Calculated properties

AgCuIn2Bi2 in F222, neutral Bi-on-Ag antisite, 36-atom cell by rev-vdW-DF2 -> density of states within about 0.4 eV of the Fermi level 0.381 states/eV per atom
Ti2CSb in P63/mmc, No. 194 by r2SCAN+SOC -> density of states within about 0.2 eV of the Fermi level 0.660 states/eV per atom
Zn2SiO4 in I-42d, Re substituting for Si, 1 in 4 by LDA+U -> net spin moment of the cell 1.073 μB, largest spin moment on one atom 0.783 μB
Hf4ZnSnN2 in P-6m2, No. 187, S atom occupying a N lattice site (S_N), 1 in 8 by DFT-r2SCAN -> lattice constant a 3.274 Å, lattice constant c 14.11 Å, mean distance from the doped site to its 6 nearest neighbours 2.407 Å, change in volume per atom 2.545 %
TiMnTe8 in P422, No. 89 by DFT-HSE06 (remark: doubtful: it relaxed to a cell whose proportions differ from the given one's by over 8%) -> net moment 0.41 μB per atom
YNiGa in Pnma, No. 62, neutral Ni on the Y site (Ni_Y), 24-atom cell, from the pure elements by DFT-HSE06 (remark: doubtful: it includes the strain energy of another functional's geometry) -> defect formation energy 2.31 eV
Cu6Zn6In in C2/m, neutral Cu vacancy (site 2 of 2), 26-atom cell, from the pure elements by r2SCAN+SOC (remark: doubtful: it includes the strain energy of another functional's geometry) -> defect formation energy 0.95 eV
Hf3Pd4 in R-3, No. 148, neutral O interstitial defect (O_i), 28-atom cell by DFT-HSE06 -> density of states within about 0.4 eV of the Fermi level 0.443 states/eV per atom
Mg3CuAl3Ge2 in P31m, No. 157, Sb atom occupying a Ge lattice site (Sb_Ge), 1 in 6 by DFT-HSE06 -> substitution energy 0.21 eV
cubic Rb3Bi by DFT-r2SCAN -> energy of formation -0.47 eV per atom
Sc5Au4In in P4/mmm, neutral Sc-on-Au antisite (site 1 of 2), 40-atom cell, from the pure elements by DFT-PBEsol -> defect formation energy 1.92 eV
Mo2FeB2 in P4/mbm, No. 127, Al atom occupying a B lattice site (Al_B), 1 in 12 by DFT-HSE06 (remark: doubtful: it includes the strain energy of another functional's geometry) -> substitution energy 2.55 eV